Simulation summary

According to r2SCAN+rVV10 with HSE06 band edges, SiH on ZrS2 (remark: unreliable, as it has next to no gap; this method failed a lab check: barrier for holes) has a hole barrier from the lower sheet into the upper of -1.47 eV.